Calculated properties

fluorinated bixbyite In2O3(111), with 10.1 F per nm², recoil ejection of InF from the surface, outward-normal kick to the whole InF group incl. shared ligands, 2 In-O, 3 In-F and 1 F-In bonds to the surface, In 1.32 Å below the highest atom, 1.78 nm² cell, 0 K / DFT-r2SCAN / mean indium-oxygen bond length to the surface before the kick 2.13 Å / mean indium-fluorine bond length to the surface before the kick 2.23 Å / bond length d_F–In to the substrate before the impulse 2.28 Å / In-F bond length within the group before the kick 2.08 Å / net charge of the group from Bader analysis before the impulse 1.33 e / atoms-in-molecules (AIM) charge on the kicked In before the impulse 2.08 e